DFT results

Q: What does r2SCAN shifted to the HSE06 gap+SOC give for IrSF (P3m1, #156)?
A: The refractive index n (λ → ∞) is 2.84, the high-frequency dielectric constant is 8.09, the index of refraction at 589 nm is 3.17, the Δn (long-wavelength limit) is 0.790, the birefringence value (Δn) at λ = 589 nm is 1.048 and the direct absorption edge (α = 1 μm⁻¹) is 2.65 eV.

Task: estimate the r2SCAN+rVV10 shifted to the HSE06 gap result for NaInNpCl6 (P-31c, #163).
Answer: refractive index n (λ → ∞) 1.90, high-frequency dielectric constant 3.59, index of refraction at 589 nm 2.25, Δn (long-wavelength limit) 0.006, birefringence value (Δn) at λ = 589 nm 0.032 and direct absorption edge (α = 1 μm⁻¹) 2.16 eV

Task: estimate the r2SCAN+rVV10 shifted to the HSE06 gap result for KUTaS6 (P312, #149).
Answer: refractive index n (λ → ∞) 2.71, high-frequency dielectric constant 7.32, index of refraction at 589 nm 3.40, Δn (long-wavelength limit) 0.399, birefringence value (Δn) at λ = 589 nm 1.140 and direct absorption edge (α = 1 μm⁻¹) 1.87 eV

Q: What does r2SCAN+U shifted to the HSE06 gap give for Li2FeO3 (C2)?
A: The refractive index n (λ → ∞) is 2.47, the high-frequency dielectric constant is 6.09, the index of refraction at 589 nm is 2.99, the Δn (long-wavelength limit) is 0.134, the birefringence value (Δn) at λ = 589 nm is 0.065 and the direct absorption edge (α = 1 μm⁻¹) is 2.20 eV.

Task: estimate the r2SCAN+U shifted to the HSE06 gap result for orthorhombic lithium iron(II) chloride (Imma, #74).
Answer: refractive index n (λ → ∞) 1.75, high-frequency dielectric constant 3.06, index of refraction at 589 nm 1.78, Δn (long-wavelength limit) 0.031, birefringence value (Δn) at λ = 589 nm 0.035 and reciprocal dispersive power 39

Task: estimate the r2SCAN shifted to the HSE06 gap result for Tl2CaPbO6 (R3).
Answer: refractive index n (λ → ∞) 2.35, high-frequency dielectric constant 5.51, index of refraction at 589 nm 2.70, Δn (long-wavelength limit) 0.083, birefringence value (Δn) at λ = 589 nm 0.146 and direct absorption edge (α = 1 μm⁻¹) 1.81 eV

Task: estimate the r2SCAN shifted to the HSE06 gap result for PaVO5 (C2/c).
Answer: refractive index n (λ → ∞) 2.00, high-frequency dielectric constant 3.99, index of refraction at 589 nm 2.06, Δn (long-wavelength limit) 0.085, birefringence value (Δn) at λ = 589 nm 0.091 and reciprocal dispersive power 22

Task: estimate the r2SCAN+rVV10 shifted to the HSE06 gap result for NaLiB2N2H10 (P-1, #2).
Answer: refractive index n (λ → ∞) 1.56, high-frequency dielectric constant 2.44, index of refraction at 589 nm 1.58, Δn (long-wavelength limit) 0.012, birefringence value (Δn) at λ = 589 nm 0.014 and reciprocal dispersive power 52

Task: estimate the r2SCAN shifted to the HSE06 gap+SOC result for Cs2Li4BiAs (Pmm2, #25).
Answer: refractive index n (λ → ∞) 2.57, high-frequency dielectric constant 6.58, index of refraction at 589 nm 3.03, Δn (long-wavelength limit) 0.058, birefringence value (Δn) at λ = 589 nm 0.054 and direct absorption edge (α = 1 μm⁻¹) 1.37 eV

Q: What does r2SCAN shifted to the HSE06 gap give for Ag2S (silver sulfide) (Cmcm, #63)?
A: The refractive index n (λ → ∞) is 2.77, the high-frequency dielectric constant is 7.66, the index of refraction at 589 nm is 3.11, the Δn (long-wavelength limit) is 0.221, the birefringence value (Δn) at λ = 589 nm is 0.399 and the direct absorption edge (α = 1 μm⁻¹) is 2.27 eV.
Measurements on Ag2S (P21/c) find a refractive index of 3.55 (at 589 nm).

Task: estimate the r2SCAN shifted to the HSE06 gap result for Ho5O4(TeO3)2Cl3 (C2/m, #12).
Answer: refractive index n (λ → ∞) 1.96, high-frequency dielectric constant 3.82, index of refraction at 589 nm 2.00, Δn (long-wavelength limit) 0.088, birefringence value (Δn) at λ = 589 nm 0.097 and reciprocal dispersive power 34

Q: What does r2SCAN+rVV10 shifted to the HSE06 gap give for C10H11NO4S (P-1, #2)?
A: The refractive index n (λ → ∞) is 1.76, the high-frequency dielectric constant is 3.10, the index of refraction at 589 nm is 1.81, the Δn (long-wavelength limit) is 0.325, the birefringence value (Δn) at λ = 589 nm is 0.388 and the reciprocal dispersive power is 18.

Task: estimate the r2SCAN+rVV10 shifted to the HSE06 gap result for C6H8AuN3 (C2/m, #12).
Answer: refractive index n (λ → ∞) 1.92, high-frequency dielectric constant 3.69, index of refraction at 589 nm 2.12, Δn (long-wavelength limit) 0.142, birefringence value (Δn) at λ = 589 nm 0.552 and direct absorption edge (α = 1 μm⁻¹) 2.42 eV

Q: What does r2SCAN shifted to the HSE06 gap give for B1 lanthanum nitride?
A: The refractive index n (λ → ∞) is 3.13, the high-frequency dielectric constant is 9.78, the index of refraction at 589 nm is 2.64, the direct absorption edge (α = 1 μm⁻¹) is 0.97 eV, the computed excess of the optical onset over the energy gap is 0.18 eV and the direct absorption edge (α = 10 μm⁻¹) is 1.09 eV.

Task: estimate the r2SCAN+rVV10 shifted to the HSE06 gap result for C16H14O4S2 (P-1, #2).
Answer: refractive index n (λ → ∞) 1.84, high-frequency dielectric constant 3.39, index of refraction at 589 nm 1.91, Δn (long-wavelength limit) 0.275, birefringence value (Δn) at λ = 589 nm 0.320 and reciprocal dispersive power 16

Task: estimate the r2SCAN shifted to the HSE06 gap result for Fr3BeH5 (I4/mcm, #140).
Answer: refractive index n (λ → ∞) 1.79, high-frequency dielectric constant 3.19, index of refraction at 589 nm 1.83, Δn (long-wavelength limit) 0.013, birefringence value (Δn) at λ = 589 nm 0.016 and reciprocal dispersive power 22

Task: estimate the r2SCAN shifted to the HSE06 gap result for Na2ZnSiO4 (sodium zinc orthosilicate) (Pna2_1, #33).
Answer: refractive index n (λ → ∞) 1.59, high-frequency dielectric constant 2.52, index of refraction at 589 nm 1.60, Δn (long-wavelength limit) 0.006, birefringence value (Δn) at λ = 589 nm 0.006 and reciprocal dispersive power 54

Q: What does r2SCAN shifted to the HSE06 gap give for Li2GeSiSe4 (Pmn2_1, #31)?
A: The refractive index n (λ → ∞) is 2.66, the high-frequency dielectric constant is 7.09, the index of refraction at 589 nm is 3.23, the Δn (long-wavelength limit) is 0.687, the birefringence value (Δn) at λ = 589 nm is 1.599 and the direct absorption edge (α = 1 μm⁻¹) is 2.34 eV.

Task: estimate the r2SCAN shifted to the HSE06 gap result for BaSrBiNbO6 (P222, #16).
Answer: refractive index n (λ → ∞) 2.22, high-frequency dielectric constant 4.94, index of refraction at 589 nm 2.31, Δn (long-wavelength limit) 0.029, birefringence value (Δn) at λ = 589 nm 0.038 and reciprocal dispersive power 17

Task: estimate the r2SCAN+rVV10 shifted to the HSE06 gap result for Ba6As3Br2Cl (P-3m1, #164).
Answer: refractive index n (λ → ∞) 2.37, high-frequency dielectric constant 5.63, index of refraction at 589 nm 2.73, Δn (long-wavelength limit) 0.019, birefringence value (Δn) at λ = 589 nm 0.001 and direct absorption edge (α = 1 μm⁻¹) 1.78 eV

Q: What does r2SCAN shifted to the HSE06 gap give for KLuO2 (R-3m, #166)?
A: The refractive index n (λ → ∞) is 1.83, the high-frequency dielectric constant is 3.35, the index of refraction at 589 nm is 1.86, the Δn (long-wavelength limit) is 0.065, the birefringence value (Δn) at λ = 589 nm is 0.070 and the reciprocal dispersive power is 44.

Task: estimate the r2SCAN shifted to the HSE06 gap result for Na3Pb2US6 (C2/m).
Answer: refractive index n (λ → ∞) 2.51, high-frequency dielectric constant 6.29, index of refraction at 589 nm 2.73, Δn (long-wavelength limit) 0.235, birefringence value (Δn) at λ = 589 nm 0.338 and direct absorption edge (α = 1 μm⁻¹) 2.42 eV

Q: What does r2SCAN shifted to the HSE06 gap give for SnNb2O6 (tin niobate) (R3, #146)?
A: The refractive index n (λ → ∞) is 2.29, the high-frequency dielectric constant is 5.23, the index of refraction at 589 nm is 2.38, the Δn (long-wavelength limit) is 0.055, the birefringence value (Δn) at λ = 589 nm is 0.055 and the reciprocal dispersive power is 18.

Q: What does r2SCAN shifted to the HSE06 gap give for Sr3N2 (strontium nitride) (R-3c, #167)?
A: The refractive index n (λ → ∞) is 2.52, the high-frequency dielectric constant is 6.33, the index of refraction at 589 nm is 2.84, the Δn (long-wavelength limit) is 0.283, the birefringence value (Δn) at λ = 589 nm is 0.307 and the direct absorption edge (α = 1 μm⁻¹) is 1.22 eV.